{"compound": "Bi4 S5 Te1", "space_group": "No. 11", "method": "r²SCAN+rVV10", "ρ [g/cm³]": 6.67, "energy relative to competing phases [meV atom⁻¹]": 13, "cohesive energy per atom [eV per atom]": 3.22}
{"compound": "Cd4 F4 H6 Mg1 O8 Pb1", "space_group": "No. 6", "method": "r²SCAN+rVV10", "ρ [g/cm³]": 5.76, "energy relative to competing phases [meV atom⁻¹]": 9, "cohesive energy per atom [eV per atom]": 3.79}
{"compound": "Al1 Ce2 Co3 H6", "space_group": "No. 166", "system": "ISPIN = 1", "method": "r²SCAN", "ρ [g/cm³]": 6.88, "cohesive energy per atom [eV per atom]": 3.59, "DOS at E_F [per eV per atom]": 0.673}
{"compound": "Ac1 Ag1 Al1 Nb1 O6", "space_group": "No. 146", "method": "r²SCAN", "ρ [g/cm³]": 7.70, "energy relative to competing phases [meV atom⁻¹]": 97, "cohesive energy per atom [eV per atom]": 6.18}
{"compound": "C1 O7 Ta2", "space_group": "No. 140", "method": "r²SCAN+rVV10", "ρ [g/cm³]": 5.77, "energy relative to competing phases [meV atom⁻¹]": 163, "cohesive energy per atom [eV per atom]": 6.88}
{"compound": "Al4 Cu2 Fe3 Mg1", "space_group": "No. 123", "method": "rev-vdW-DF2", "ρ [g/cm³]": 5.61, "energy relative to competing phases [meV atom⁻¹]": 13, "DOS at E_F [per eV per atom]": 0.63}
{"compound": "F7 Pt1 Ti1", "space_group": "No. 139", "method": "r²SCAN+rVV10", "ρ [g/cm³]": 5.18, "energy relative to competing phases [meV atom⁻¹]": 236, "cohesive energy per atom [eV per atom]": 4.32}
{"compound": "B7 Cl6 Co1 Mn1 Mo4 N7 Ni1 S6 Se2", "space_group": "No. 143", "method": "r²SCAN+rVV10", "ρ [g/cm³]": 3.73, "energy relative to competing phases [meV atom⁻¹]": 33, "cohesive energy per atom [eV per atom]": 5.38}
{"compound": "Cu3 Li7 Na4 Si1 Te9", "space_group": "No. 20", "method": "HSEsol", "ρ [g/cm³]": 4.42, "energy relative to competing phases [meV atom⁻¹]": 52}
{"compound": "LiMn2O4", "space_group": "Imma", "expt.": "LiMn2O4 (spinel, Fd-3m): density = 4.2 g/cm³ (theoretical (X-ray) density)", "method": "r²SCAN+U", "ρ [g/cm³]": 4.26, "energy relative to competing phases [meV atom⁻¹]": 3}
{"compound": "Co1 N4 V1 Y2", "space_group": "No. 2", "method": "r²SCAN", "ρ [g/cm³]": 6.02, "energy relative to competing phases [meV atom⁻¹]": 62, "cohesive energy per atom [eV per atom]": 5.87}
{"compound": "VMoCoAgZnSi", "space_group": "P-1", "method": "r²SCAN", "ρ [g/cm³]": 8.34, "energy relative to competing phases [meV atom⁻¹]": 82, "cohesive energy per atom [eV per atom]": 4.25, "DOS at E_F [per eV per atom]": 0.55}